Calculated properties

r²SCAN predicts that ScAu2LuO4 (P2/m, monoclinic) has an ion-clamped dielectric constant (r²SCAN) of 6.01.
r²SCAN predicts that Ba3PCl3 (Pm-3m) has an ion-clamped dielectric constant (r²SCAN) of 4.14.
r²SCAN gives Ba2NO6H3 (P-62m, hexagonal) an ion-clamped dielectric constant (r²SCAN) of 2.78.
r²SCAN predicts that double perovskite CdBa2TeO6 has an ion-clamped dielectric constant (r²SCAN) of 4.10.